DFT results

1. the gas-phase dissociative electron attachment e⁻ + SiMe3(tBu) → SiMe2(tBu) + CH3⁻: ωB97M-V//ωB97X-D3(BJ) (remark: not checked against measurements) thermochemical threshold energy at 0 K 3.98 eV
2. Cu (copper) (No. 225), Ag-F complex formed by replacing two Cu atoms with one Ag and one F, 4.14 Å pair in a 108-site cell, parent sites 4.37 Å apart, 2 host atoms common to both first shells: PBEsol on rescaled r2SCAN geometries (remark: the same calculation in r2SCAN missed its lab check on indium's pairs in Cu and Ag) binding energy (positive if they attract) -0.001 eV
3. missing oxygen atom in amorphous In-Ga-Zn oxide with In, Ga and Zn in the atomic ratio 2:1:2, 161-atom cell, configuration 4, Fermi energy at the conduction band edge, ½O₂ reference: DFT-r2SCAN (remark: a learned potential made the glass; not checked against measurements; corrected for the glass's own relaxation) lowest formation energy plus long-range migration barrier (charge +2) 2.98 eV
4. unsupported 8-cation-layer HfO₂ (111) slab cleaved from the cubic Fm-3m phase, bare slab, symmetry preserved: r2SCAN+rVV10 (remark: this method missed its lab check; keeps its phase only while its symmetry is held) change from the bulk in the spacing between cation layers 1 and 2 (counted from the surface, mean of both faces) -1.5 %, change from the bulk in the spacing between cation layers 2 and 3 (counted from the surface, mean of both faces) 0.5 %, change from the bulk in the spacing between cation layers 3 and 4 (counted from the surface, mean of both faces) 0.1 %, change from the bulk in the spacing between cation layers 4 and 5 (counted from the surface, mean of both faces) 0.2 %
5. gaseous Hf(vinyl)(OMe)3, name: trimethoxo(vinyl)hafnium: ωB97M-V//ωB97X-D3(BJ) C 2p share of the orbital emptied by vertical ionization 57 %, H 1s share of the orbital emptied by vertical ionization 16 %, Hf 5d share of the orbital emptied by vertical ionization 8 %, O 2p share of the orbital emptied by vertical ionization 5 %, C 2s share of the orbital emptied by vertical ionization 5 %, Hf 6s share of the orbital emptied by vertical ionization 4 %
6. cation-codoped polar orthorhombic ZrO₂ containing Gd (6.25% of cation sites) and Nb (6.25% of cation sites), zero stress, single Zr₂₈Gd₂Nb₂O₆₄ SQS, homogeneous polarization switching via the tetragonal phase: DFT-r2SCAN (remark: the same calculation in r2SCAN+rVV10 missed its lab check; real films switch at far lower fields) intrinsic coercive field from the path's steepest slope (forward) 7.9 MV/cm, intrinsic coercive field from the path's steepest slope (backward) 7.9 MV/cm
7. rupture of the silicon–oxygen bond of the low-k organosilicate model compound Si(CH₃)₃-OSiH₃ by the H₂F₃⁻ anion in an aqueous medium, explicit solvation by 3 extra waters, 1 molar etchant, direct channel, not via an adduct: PBE0-D3(BJ)/SMD//B3LYP-D4 (remark: this method missed its lab check) Gibbs energy barrier at 25 °C (largest rise from the reactants or any minimum reached first) 89.5 kJ/mol, log10 of the Eyring rate per bond in s⁻¹ (25 °C, 1 mol/L of etchant) -2.9
8. layered hexagonal (held flat) AlN with Ca on 8.33% of the cation sites and Si on 8.33% of the cation sites, clamped to the wurtzite phase's (0001) plane at 0% biaxial strain, one quasi-random Al40Ca4Si4N48 cell: r2SCAN+rVV10 effective coordination number of Al 3.5, mean bond length of Al 1.826 Å, effective coordination number of Ca 4.4, mean bond length of Ca 2.123 Å, effective coordination number of Si 3.6, mean bond length of Si 1.754 Å